With r2SCAN, we obtain for BaSrCu2P2 (P-3m1) an electrons per atom (filled shells, Ba 5p) of 6.0, a band centre from the Fermi level (filled shells, Ba 5p) of -13.88 eV, an electrons per atom (filled shells, Cu 3d) of 9.8, a band centre from the Fermi level (filled shells, Cu 3d) of -3.21 eV, an electrons per atom (filled shells, P 3p) of 4.7 and a band centre from the Fermi level (filled shells, P 3p) of -2.95 eV.
With r2SCAN+rVV10 shifted to the HSE06 gap, we obtain for Cs2PdPo2 (Immm) a calculated onset above band gap of 0.94 eV, an onset of direct absorption at 10 per μm of 1.89 eV and an efficiency of an ideal solar cell 0.5 μm thick by direct absorption of 9.8 %.